Computed values

a-InGaZnO4 cooled at a rate of 3 × 10¹² K/s, O atom (bonded to 1 In and 2 Ga at 1.84 to 2.09 Å), defect-free quenched configuration #7
functional: LAK on r²SCAN geometries
remark: such values missed their lab check; a learned potential made the glass
C_Q(¹⁷O): 5.43 MHz